Simulation summary

| Compound | Symmetry | Case | Theory | Remark | Result |
|---|---|---|---|---|---|
| two-atom system of uncharged N and Re in free space | - | lowest electronic state found, relative to the separated-atom limit | scalar-relativistic ωB97M-V | not checked against measurements | interaction energy (0.2 Å apart) 8254.7 eV; interaction energy (0.25 Å apart) 5050.8 eV; interaction energy (0.3 Å apart) 3288.8 eV; interaction energy (0.35 Å apart) 2204.9 eV; interaction energy (0.4 Å apart) 1518.7 eV; interaction energy (0.45 Å apart) 1077.0 eV |
| amorphous InGaZnO4 (a-InGaZnO4) | - | In atom (bonded to 4 O; to 5 O without the defect; 2.45 Å from the defect) at an O vacancy holding one H (charge -1; as H on metal; the missing O was bonded to 3 In and 1 Zn; nearest metals In at 2.1 Å, Zn at 2.3 Å, In at 2.5 Å, In at 2.8 Å and Ga at 3.0 Å) | DFT-r2SCAN | such values missed their lab check, which had only other elements; a learned potential made the glass; it may ionize in a larger cell; metals trap two of the electrons, and in HSE06 such forms are almost never as stable as charge +1; includes a lasting rearrangement of the glass | quadrupole coupling C_Q of ¹¹⁵In -252 MHz; field-gradient asymmetry η 0.63 |
| dissociative attachment of a free electron to MoOClI (gas phase, products MoClI⁻ and O) | - | - | r2SCAN-D4//ωB97X-D3(BJ) | not checked against measurements | thermochemical threshold energy at 0 K 4.16 eV |
| α-quartz SiO2(0001) surface at a geminal hydroxyl coverage of 9.7 nm⁻² | - | Al atom (bonded to O and 2 C, and to O of the surface) of intact adsorbed AlMe2(OiPr), coverage 0.70 × 10¹⁴ cm⁻² | PBEsol ΔSCF on r2SCAN+rVV10 geometries | its lab check passed, but had no case like this; its calibration, in a metal, may not carry over | core-level Al 2p3/2 binding energy (from the vacuum level of the adsorbate-free surface, calibrated to one measured line) 78.42 eV |
| the gas-phase ion-pair formation e⁻ + Sb(OMe) → Sb⁻ + OCH3⁺ (rearranged) + e⁻ | - | - | B2GP-PLYP-D3(BJ)//ωB97X-D3(BJ) | not checked against measurements | thermochemical threshold energy at 0 K 8.72 eV |
| monoclinic ZrO2 | - | substitutional nitrogen impurity at the oxygen site neighboring hydrogen at an interstitial site (N_{O}–H_{i}), charge -1, spin 1/2, on the O site with 3 Zr at a mean 2.09 Å, about C1 symmetry, nucleus: Zr with 6 O at 2.13 to 2.28 Å, 1 N at 2.17 Å and 1 H at 2.41 Å, with the most spin | DD-PBE0 on HSE06 geometries | this charge is never the stable one | net spin on the atom (in its Voronoi cell) 0.289 electrons |
| a-Ga-Zn-O (cation ratio Ga:Zn = 1:5) | - | Zn atom (neighbours O at 1.94, 1.95, 1.98 and 2.00 Å; nearest metal Zn at 2.70 Å; 4.2 Å from the defect) at an O vacancy (charge +1; the missing O was bonded to 2 Ga and 1 Zn; nearest metals Ga at 1.4 Å, Ga at 1.7 Å, Zn at 2.6 Å, Zn at 3.1 Å and Zn at 3.2 Å) | HSE06 on r2SCAN geometries | not checked against measurements; a learned potential made the glass; the structure isn't a minimum in HSE06; the isotropic part lacks core polarization; this form is never the stable one in HSE06 | isotropic ⁶⁷Zn hyperfine coupling 6.2 MHz; principal ⁶⁷Zn hyperfine value (smallest in size) 4.7 MHz; principal ⁶⁷Zn hyperfine value (middle in size) 5.1 MHz; principal ⁶⁷Zn hyperfine value (largest in size) 8.9 MHz |
| bare Cu(111) | - | bis(ethylcyclopentadienyl)ruthenium adsorbed on a full inhibitor layer of pivalic acid (bound by tBuCOOH → C5H9O2* + ½ H2; 3.4 per nm²), 1.48 nm² cell | r2SCAN+rVV10 | - | shortest distance from the molecule's H to an inhibitor's H 2.21 Å; height of the precursor's Ru above the undisturbed layer's top heavy atom 3.9 Å; net Bader charge of the adsorbed molecule 0.00 e |
| Mo (110), bare | - | full inhibitor layer of 1-hexyne (bound by BuCCH → C6H9* + ½ H2), 5.9 molecules per nm² in a 1.54 nm² surface cell | optB88-vdW//r2SCAN+rVV10 | r2SCAN+rVV10 missed its lab check on layers' densities and losses | mean reaction energy per molecule -3.05 eV; reaction energy of putting back the most weakly held molecule -2.06 eV |
| Hacac/Rh(211) adsorption system | - | Hacac: acetylacetone (enol) | optB88-vdW//rev-vdW-DF2 | the same calculation in rev-vdW-DF2 missed its lab check on binding energies | harmonic free energy of adsorption at 10 Pa (200 °C) -0.61 eV; harmonic free energy of adsorption at 10 Pa (300 °C) -0.32 eV; harmonic free energy of adsorption at 10 Pa (400 °C) -0.03 eV |
| gas-phase dissociative electron attachment e⁻ + GaMe2(NMe2) → GaMe2⁻ + NMe2 | - | - | B2GP-PLYP-D3(BJ)//ωB97X-D3(BJ) | not checked against measurements | thermochemical threshold energy at 0 K 2.55 eV |
| LaPdSb | P63/mmc, no. 194 | r2SCAN lattice parameters and atomic positions | r2SCAN + spin-orbit coupling + Boltzmann transport with a constant mean free path | not checked against measurements; without dispersion, so weakly bound layers or chains may lie too far apart | transverse orbital magnetoresistance Δρ/ρ (averaged over three axes, with field times mean free path at 100 T nm) 3.1 %; transverse orbital magnetoresistance Δρ/ρ (averaged over three axes, with field times mean free path at 1000 T nm) 110 %; longitudinal orbital magnetoresistance Δρ/ρ (averaged over three axes, with field times mean free path at 100 T nm) 0.21 %; longitudinal orbital magnetoresistance Δρ/ρ (averaged over three axes, with field times mean free path at 1000 T nm) 3.1 % |
| the reaction Ir(C2H4)2(Cp)* → Ir(cyclo[CCHCHCHCH])(C2H4)2* + H* on Si-terminated IrSi(011) (axes b < a < c) | - | - | RPBE//rev-vdW-DF2 | this method puts whole depositions too far uphill; an adsorbed state has a lower form, perhaps behind a barrier | reaction energy (each species adsorbed separately) -0.90 eV |
| the gas-phase dissociative electron attachment e⁻ + Mo(iPrCp)H → Mo(iPrCp)⁻ + H | - | - | B2GP-PLYP-D3(BJ)//ωB97X-D3(BJ) | not checked against measurements; a ground state's spin is unsure | thermochemical threshold energy at 0 K 2.30 eV |
| the Σ3 (55-7)/(-1-13)[1-10] asymmetric tilt grain boundary in fcc Au | - | - | RPBE | not checked against measurements; a lower structure may exist; may depend on the cell's size | work of separation 0.91 J/m² |
| 5-layer stack of BN in Ab Bc Ca Ac Cb stacking | - | bottom-up stacking notation, uppercase anions | rev-vdW-DF2 | not checked against measurements | spacing between the facing atomic planes of layers 1 and 2 (from the bottom) 3.272 Å; spacing between the facing atomic planes of layers 2 and 3 (from the bottom) 3.262 Å; spacing between the facing atomic planes of layers 3 and 4 (from the bottom) 3.275 Å; spacing between the facing atomic planes of layers 4 and 5 (from the bottom) 3.269 Å |
| gas-phase reaction TiH(OEt)3 → Ti(OEt)2 + EtOH | - | - | r2SCAN-D4//PBE0-D3(BJ) | not checked against measurements | reaction enthalpy at 298 K 296.9 kJ/mol |
| amorphous phase of In-Ga-Zn-O with 5:1:6 cation stoichiometry | - | O atom (bonded to 2 In and 1 Zn; 3.11 Å from the defect) at an O vacancy (charge +2; the missing O was bonded to 4 In; nearest metals In at 1.7 Å, In at 2.1 Å, In at 2.3 Å, In at 2.5 Å and Zn at 3.2 Å) | DFT-r2SCAN | not checked against measurements; a learned potential made the glass; includes a lasting rearrangement of the glass; without the cell's charged background, about 0.2 eV higher per unit of positive charge; with the core hole its sign may differ | initial-state O 1s binding-energy shift (relative to its element's mean in the defect-free film) -0.04 eV; initial-state O 1s binding-energy shift (relative to the same atom without the defect) 0.21 eV |
| a-In-Zn-O (cation ratio In:Zn = 1:5) | - | O atom (bonded to 4 Zn at 1.92 to 2.12 Å) (the lower in coupling of 2 such), pristine structure from quench run 1 | HSE06 on r2SCAN geometries | such values missed their lab check; a learned potential made the glass | quadrupole coupling C_Q of ¹⁷O -1.75 MHz |
| GaS (monolayer, free-standing), defect: V_S | - | - | r2SCAN+rVV10 | such values missed their lab check | transition level above valence band (0/-1) 2.29 eV; transition level below conduction band (0/-1) 0.52 eV; transition level relative to the vacuum level (0/-1) -4.21 eV; transition level above valence band (-1/-2) 3.10 eV; transition level below conduction band (-1/-2) -0.30 eV; transition level relative to the vacuum level (-1/-2) -3.39 eV |
| non-polar orthorhombic (Pbcn) Hf0.5Zr0.5O2 with Ta on 3.12% of the cation sites and N on 1.56% of the anion sites | - | stress-free, one quasi-random Zr16Hf15TaO63N cell | HSE06 on r2SCAN+rVV10 geometries | not checked against measurements | calculated band gap (counting any defect levels) 5.29 eV |
| otherwise hydrogen-covered silicon (110) surface | - | reaction F* + H* → HF(g) (recombinative desorption) at two bonded surface atoms (Ge-F and Ge-H), 1.25 nm² simulation cell | HSE06-D3(BJ)//r2SCAN+rVV10 | not checked against measurements | reaction energy (to the separated products) 1.73 eV; reaction energy (to the adsorbed products, before desorption) 1.52 eV; desorption energy of the gaseous product 0.21 eV |
| reaction tmeda* → CH3N(CH2)CH2CH2N(CH3)CH3* + H* on Al/Co-terminated CoAl(110) | - | tmeda: tetramethylethylenediamine | rev-vdW-DF2 | this method missed its lab check | activation barrier from the adsorbed reactant 0.62 eV; energy of the transition state relative to the gas-phase reactant -0.74 eV |
| amorphous phase of In-Ga-Zn-O with 2:1:2 cation stoichiometry | - | O atom (bonded to 2 In and 1 Ga at 1.86 to 2.05 Å), pristine structure from quench run 1 | LAK on r2SCAN geometries | such values missed their lab check; a learned potential made the glass | quadrupole coupling C_Q of ¹⁷O 4.94 MHz |